First-principles data

* VPdPt (#47): DFT (PBEsol) density of states N(E) averaged over approximately EF ± 0.4 eV 0.768 states/eV per atom
* LaCu2O4 (#88): HISS density of states N(E) averaged over approximately EF ± 0.4 eV 0.112 states/eV per atom, spin polarization near the Fermi level 100 %, maximum spin magnetic moment on a single atom 0.530 Bohr magnetons
* SrLa2Al2Ge4 (#2), P-1 ordering: hybrid DFT (HSE06) density of states N(E) averaged over approximately EF ± 0.4 eV 0.322 states/eV per atom
* Hf4CP (#109): hybrid DFT (HSE06) density of states N(E) averaged over approximately EF ± 0.4 eV 0.365 states/eV per atom
* HfAuMn (#107), at the lattice parameters of HfPdMn: hybrid DFT (HSE06) density of states N(E) averaged over approximately EF ± 0.4 eV 0.359 states/eV per atom, maximum spin magnetic moment on a single atom 4.108 Bohr magnetons
* LaAuTiO4 (#129), under an applied pressure of 9 GPa: vdW-DF-C09 density of states N(E) averaged over approximately EF ± 0.4 eV 0.101 states/eV per atom
* Sr2Mg2ZnHg3Si4 (#1), Cm ordering, 39% unlike pairs: BEEF-vdW density of states N(E) averaged over approximately EF ± 0.4 eV 0.192 states/eV per atom
* Sc2W2BC2 (P1), +1.6% biaxial strain in the (001) plane, other dimensions held: hybrid DFT (HSE06) density of states N(E) averaged over approximately EF ± 0.4 eV 0.330 states/eV per atom, E_strained − E_unstrained 9.736 meV/atom, direction-averaged in-plane stress σip (positive for tension) 7.101 GPa
* TiMo3S2Te6 (P3m1): DFT (LDA) density of states N(E) averaged over approximately EF ± 0.4 eV 0.330 states/eV per atom
* C4H6As10 (P21/c), at 2 GPa: DFT (LDA) density of states N(E) averaged over approximately EF ± 0.4 eV 0.108 states/eV per atom
* Sc3CoRh2Pt6 (#12), under biaxial strain of -2.4% in the (001) plane: DFT (r2SCAN) density of states N(E) averaged over approximately EF ± 0.4 eV 0.626 states/eV per atom, spin polarization near the Fermi level -10.64 %, maximum spin magnetic moment on a single atom 2.075 Bohr magnetons, direction-averaged in-plane stress σip (positive for tension) -11.47 GPa
* CdScPdNi (F-43m): DFT (r2SCAN) density of states N(E) averaged over approximately EF ± 0.4 eV 0.594 states/eV per atom
* CrPt2Zn (#123): hybrid DFT (HSE06) density of states N(E) averaged over approximately EF ± 0.4 eV 0.506 states/eV per atom, maximum spin magnetic moment on a single atom 3.500 Bohr magnetons
* UWB4 (#65), +3% (001) biaxial strain, out-of-plane dimension fixed: DFT (PBEsol) density of states N(E) averaged over approximately EF ± 0.4 eV 0.913 states/eV per atom, spin polarization near the Fermi level 24.56 %, E_strained − E_unstrained 33.78 meV/atom, direction-averaged in-plane stress σip (positive for tension) 16.63 GPa
* YPdSb2 (#129): DFT (r2SCAN) density of states N(E) averaged over approximately EF ± 0.4 eV 0.516 states/eV per atom
* CdGeTeO6 (P-31m): PBEsol+D3(BJ) density of states N(E) averaged over approximately EF ± 0.4 eV 0.546 states/eV per atom